Crystal, Space group, Theory, Result
ordered In₀.₅Al₀.₅Bi, #59, DFT-PBEsol, ρ 8.587 g/cc; average nearest-neighbour interatomic distance 3.022 Å; a-axis lattice constant 3.278 Å; b lattice parameter 6.013 Å; lattice parameter c 10.98 Å; mean Bi-site bond distance (CN = 8) 3.174 Å
Br3F, Cmc21, HSE06+D3, ρ 3.422 g/cc; average nearest-neighbour interatomic distance 2.083 Å; a-axis lattice constant 7.476 Å; b lattice parameter 8.599 Å; lattice parameter c 7.809 Å; mean first-shell distance at the Br site 2.164 Å
Pd7Co, Fm-3m, DFT-r2SCAN, ρ 11.39 g/cc; average nearest-neighbour interatomic distance 2.746 Å; a-axis lattice constant 7.768 Å; mean Co-site bond distance (CN = 12) 2.746 Å
LaPd2In, R-3m, DFT-r2SCAN, ρ 8.673 g/cc; average nearest-neighbour interatomic distance 2.829 Å; a-axis lattice constant 4.667 Å; lattice parameter c 14.21 Å; mean In-site bond distance (CN = 6) 2.769 Å
AlGaY₃N₅, #107, DFT-r2SCAN, ρ 5.513 g/cc; average nearest-neighbour interatomic distance 2.147 Å; a-axis lattice constant 3.272 Å; lattice parameter c 24.38 Å; mean Y-site bond distance (CN = 6) 2.380 Å
VTi3C4, I4/mmm, DFT-r2SCAN, ρ 5.143 g/cc; average nearest-neighbour interatomic distance 2.129 Å; a-axis lattice constant 4.281 Å; lattice parameter c 8.548 Å; mean V-site bond distance (CN = 6) 2.132 Å
MgBe2Se3, Cc, DFT-r2SCAN, ρ 3.879 g/cc; average nearest-neighbour interatomic distance 2.288 Å; a-axis lattice constant 6.625 Å; b lattice parameter 11.59 Å; lattice parameter c 6.567 Å; conventional unit cell angle β 108.5 °
PdNi₂Cr, #123, DFT-r2SCAN, ρ 9.297 g/cc; average nearest-neighbour interatomic distance 2.588 Å; a-axis lattice constant 3.679 Å; lattice parameter c 3.640 Å; mean Ni-site bond distance (CN = 12) 2.592 Å